perovskite SrZrO3 supercell of 8 formula units with 2 Sr replaced by Bi and another 1 Sr removed, configuration: lowest-energy found, stress: none, space group: Pm, axes: pseudocubic (a ≤ b ≤ c) by LDA (remark: not checked against measurements; includes local shifts around the defects) -> mean polar displacement of Zr along a 0.000 Å, mean polar displacement of Zr along b 0.023 Å, mean polar displacement of Zr along c 0.050 Å
defective SrZrO3 in the perovskite structure with 1 O vacancy and 1 Zr-site Sr per 8 f.u., stress-free P1 cell, most stable ordering found, pseudocubic frame with a ≤ b ≤ c by PBEsol (remark: not checked against measurements; includes local shifts around the defects) -> mean polar displacement of Zr along a 0.064 Å, mean polar displacement of Zr along b 0.018 Å, mean polar displacement of Zr along c 0.038 Å
perovskite SrZrO3 with 1 substitutional Ga_Zr and 1 interstitial H in 8 formula units, stress-free P1 cell, most stable ordering found, pseudocubic frame with a ≤ b ≤ c by r2SCAN+rVV10 (remark: not checked against measurements; includes local shifts around the defects) -> mean polar displacement of Zr along a 0.000 Å, mean polar displacement of Zr along b 0.003 Å, mean polar displacement of Zr along c 0.022 Å
perovskite BaZrO3 with 1 C for Zr in 8 formula units, stress-free, space group Cm, pseudocubic axes a ≤ b ≤ c by LDA (remark: not checked against measurements; includes local shifts around the defects) -> mean polar displacement of Zr along a 0.062 Å, mean polar displacement of Zr along b 0.041 Å, mean polar displacement of Zr along c 0.041 Å
perovskite BaZrO3 with 1 Mg for Zr and 1 O vacancy in 8 formula units, lowest arrangement found, stress-free, space group P4mm, pseudocubic axes a ≤ b ≤ c by r2SCAN+rVV10 (remark: not checked against measurements; functionals disagree on whether it's polar; its symmetry isn't settled; includes local shifts around the defects) -> mean polar displacement of Zr along a 0.000 Å, mean polar displacement of Zr along b 0.000 Å, mean polar displacement of Zr along c 0.044 Å, ionic polarization from formal charges 4.4 μC/cm²
perovskite SrZrO3 with 1 Sr replaced by Mg in a supercell of 8 formula units, zero stress, Pm, pseudocubic a ≤ b ≤ c by LDA (remark: not checked against measurements; includes local shifts around the defects) -> mean polar displacement of Zr along a 0.030 Å, mean polar displacement of Zr along b 0.000 Å, mean polar displacement of Zr along c 0.065 Å, ionic polarization from formal charges 15.9 μC/cm²
perovskite BaZrO3 with 1 Bi for Ba and 1 Li for Ba in 8 formula units, lowest arrangement found, stress-free, space group P4mm, pseudocubic axes a ≤ b ≤ c by LDA (remark: not checked against measurements; includes local shifts around the defects) -> mean polar displacement of Zr along a 0.000 Å, mean polar displacement of Zr along b 0.000 Å, mean polar displacement of Zr along c 0.101 Å